Simulation summary

| compound | symmetry | case | functional | result |
|---|---|---|---|---|
| Cu2Ru3O8 | C2/m | - | PBEsol+U | high-frequency dielectric constant 11.4; ionic dielectric constant ε$_{ion}$ 4.69; refractive index 3.38; double refraction 0.727; sub-bandgap reflectance 0.295; electronic polarizability α$_{e}$ 26.4 Å³ per formula unit |
| Si(PO$_{4}$)(OH) | C2/c, no. 15 | p-type transport | r2SCAN + spin-orbit coupling | thermoelectric power at room temperature and a carrier density of 1e+18 cm⁻³ 662 μV/K; thermoelectric power at room temperature and a carrier density of 1e+19 cm⁻³ 464 μV/K; thermoelectric power at room temperature and a carrier density of 1e+20 cm⁻³ 270 μV/K; thermoelectric power at room temperature and a carrier density of 1e+21 cm⁻³ 108 μV/K |